Calculations on the neutral Cl loss channel in DEA to gaseous ScCl3(AsH3) leaving ScCl2(AsH3)⁻ as a loosely bound complex with PBE0-D3(BJ)//ωB97X-D3(BJ) (remark: not checked against measurements; another form is lower in this method) yield a thermodynamic threshold energy at 0 K of 4.39 eV.
With PBE0-D3(BJ)//ωB97X-D3(BJ), we obtain for the gas-phase dissociative electron attachment e⁻ + Sn(OEt)4 → Sn(OEt)3⁻ + OEt (remark: not checked against measurements; a structure keeps a stray imaginary mode) a thermodynamic threshold energy at 0 K of -0.07 eV.